First-principles data

Formula; Symmetry; System; Functional; Remark; Result
(110) ordered CoGa0.75Al0.25 surface; P4/mmm, no. 123; 10.0 Å film; LDA; -; calculated band gap 0.00 eV
Cu6AlGe (copper aluminum germanide); P4/mmm, no. 123; -; vdW-DF3-opt2; -; density of states within about 0.4 eV of the Fermi level 0.304 states/eV per atom
Fe5Si3; P63/mcm; V substituting for Fe (8-fold site), 1 in 20; GGA-PBEsol; -; "density of states within about 0.4 eV of the Fermi level 0.920 states/eV per atom; spin polarisation near the Fermi level -23.45 %; net spin moment of the cell 26.61 μB; largest spin moment on one atom 1.733 μB"
MoIr2Rh; Cmcm; -; r²SCAN; -; density of states within about 0.4 eV of the Fermi level 0.668 states/eV per atom
CoSn2; I4/mcm; -; LDA; -; density of states within about 0.4 eV of the Fermi level 0.533 states/eV per atom
KBaSb (potassium barium antimonide); F-43m, no. 216; (110)-oriented surface, 8.6 Å film; LAK; doubtful: it includes the strain energy of another functional's geometry; surface energy 0.39 J/m²
InBiS2 (indium bismuth sulfide); P21/m, no. 11; (100)-oriented surface, 12.5 Å film; rev-vdW-DF2; -; density of states within about 0.2 eV of the Fermi level 0.139 states/eV per atom
URuGa intermetallic; P-62m, no. 189; (10-10)-oriented surface, 11.6 Å film; GGA-PBEsol; -; surface energy 1.88 J/m²
Sc3Ru2IrAl3; P-62m; (10-10) surface, 11.7 Å film; LDA; -; density of states within about 0.2 eV of the Fermi level 0.464 states/eV per atom
(110) Cu2GeS3 surface; Cmc21, no. 36; 11.1 Å film; SevenNet-0 (machine-learned potential); -; surface energy 0.34 J/m²
Sc5CCl8; C2/m, no. 12; N_Cl center (site 2 of 4), 1 in 16; r²SCAN; -; "lattice constant a 17.98 Å; lattice constant b 3.527 Å; lattice constant c 12.13 Å; mean distance from the doped site to its 3 nearest neighbours 1.969 Å; change in volume per atom -0.184 %"
SnSi3C; R3m, no. 160; neutral V_Si center (site 1 of 6), 40-atom cell; HSE06; -; density of states within about 0.4 eV of the Fermi level 0.119 states/eV per atom